DFT results

1. monoclinic HfO2 (P21/c), Ba on Hf's site next to Ti on Hf's site, in its lowest form at each charge: hybrid DFT (HSE06) (remark: the supercell may bias an open shell's anisotropy; not checked against measurements) lowest principal value of the elastic dipole (positive if it expands the crystal) (charge -3, Fermi level at the valence band top) 16.9 eV, middle principal value of the elastic dipole (positive if it expands the crystal) (charge -3, Fermi level at the valence band top) 22.1 eV, highest principal value of the elastic dipole (positive if it expands the crystal) (charge -3, Fermi level at the valence band top) 43.9 eV